Calculated properties

crystal, space group, system, functional, remark, result
ruthenium monosilicide (RuSi), #221, "Au solute, rich limits set by the pure elements or spontaneous vacancies, ignoring other compounds", PBEsol on r2SCAN geometries, the same calculation in r2SCAN missed its lab check; may not be converged with the cell's size; this route is in doubt, "equilibrium activation energy for diffusion by the Ru vacancy mechanism, relative to its most stable site (Ru-rich limit) 6.00 eV; Ru-rich equilibrium activation enthalpy of diffusion via V_Si, with its most stable site as the zero of energy 2.44 eV; Si-rich equilibrium activation enthalpy of diffusion via V_Ru, with its most stable site as the zero of energy 3.99 eV; equilibrium activation energy for diffusion by the Si vacancy mechanism, relative to its most stable site (Si-rich limit) 4.11 eV"
Ru2Al3, #139, "Hf solute, rich limits set by the pure elements or spontaneous vacancies, ignoring other compounds", r2SCAN meta-GGA, this method missed its lab check; this route is in doubt, "equilibrium activation energy for diffusion by the Ru vacancy mechanism, relative to its most stable site (Ru-rich limit) 8.64 eV; Ru-rich equilibrium activation enthalpy of diffusion via V_Al, with its most stable site as the zero of energy 3.50 eV; Al-rich equilibrium activation enthalpy of diffusion via V_Ru, with its most stable site as the zero of energy 3.60 eV; equilibrium activation energy for diffusion by the Al vacancy mechanism, relative to its most stable site (Al-rich limit) 4.84 eV"